Simulation summary

* TiSi3TaC5 [P3m1, No. 156], neutral C monovacancy (V_C) (site 1 of 5), 40-atom supercell, elemental reference states: SOGGA11 E_f 1.14 eV
* SrScSb [P4/nmm, No. 129], neutral Sr monovacancy (V_Sr), 24-atom supercell, elemental reference states: PBEsol E_f 1.75 eV
* Ba6RhSb2 [P31m, No. 157], neutral Rh-on-Sb antisite defect (Rh_Sb), 27-atom supercell, elemental reference states: PBEsol E_f 2.73 eV
* Sc4In2AlN7 [C2/m, No. 12], neutral Sc-on-In antisite defect (Sc_In), 42-atom supercell, elemental reference states: PET-MAD-S 1.6 (machine-learned potential) E_f -4.73 eV